Simulation summary

BeMgZn2S4 (P-42m, tetragonal) (-0.5% biaxial strain in the (100) plane) was studied in r²SCAN, where its cell parameter along the c axis equals 5.235 angstrom, its density equals 3.225 g cm⁻³, its mean NN distance equals 2.228 angstrom, its shortest bond length from S to its first coordination sphere equals 2.149 angstrom, its largest S–ligand distance in the first coordination shell equals 2.406 angstrom and its perpendicular strain ε_⊥ along the (100) normal equals 0.551 %.
Within r²SCAN, MgO (P3m1) (remark: doubtful: two programs disagree under PBEsol) is found to have a cell parameter along the c axis of 13.03 angstrom.
MgAuPd2 (P4/mmm, tetragonal) was studied in r²SCAN (remark: doubtful), where its cell parameter along the c axis equals 3.839 angstrom.
Within HSE06, Cs4Sn3PbSb4 (P3m1, trigonal) (-1.6% biaxial strain in the (10-10) plane) is found to have a cell parameter along the c axis of 6.949 angstrom, a density of 5.316 g cm⁻³, a mean NN distance of 3.204 angstrom, a shortest bond length from Pb to its first coordination sphere of 2.992 angstrom, a largest Pb–ligand distance in the first coordination shell of 3.020 angstrom and a perpendicular strain ε_⊥ along the (10-10) normal of 1.258 %.